At the PBEsol on HSE06 geometries level, the carbon-oxygen pair (C(B)–O(N)) in boron nitride (BN) (space group F4̄3m, #216) (charge -1, spin 1/2, about Cs symmetry, nucleus: B with 4 N at 1.55 to 1.61 Å, 2.6 Å from the atom with the most spin, mean of 2 alike) shows an isotropic ¹¹B hyperfine coupling constant of 19.2 MHz, a ¹¹B anisotropic hyperfine constant b (A∥ = a + 2b) of 2.13 MHz, a ¹¹B quadrupolar coupling constant CQ of 0.41 MHz and a site spin magnetisation (Voronoi-cell integration) of 0.018 electrons.